First-principles data

- Ta2V3Co (R-3m), no spin: DFT (r2SCAN) volume 14 Å³/atom